First-principles data

At the r2SCAN+rVV10 level, BaMgS2 [P4/nmm] shows a mean Bader basin volume (Ba) of 27.9 Å³, a mean Bader basin volume (Mg) of 5.6 Å³ and a mean Bader basin volume (S) of 34.0 Å³.